Computed values

PBE+D3(BJ) gives BiSb5Te6 (P3m1) a lattice parameter along the a axis of 4.311 Å and a length of lattice vector c of 23.46 Å. DFT-LDA predicts that a two-dimensional crystal of TiSSe has a lattice parameter along the a axis of 3.378 Å, an average nearest-neighbor distance of 2.421 Å, a separation of the outermost nuclei along the surface normal of 2.953 Å and an average distance between S and its 3 nearest neighbours of 2.366 Å.